Computed values

With PBEsol+D3, we obtain for Na3Cl2Br (11-20) in P-6m2 (4.0 Å film) an IP of 6.51 eV.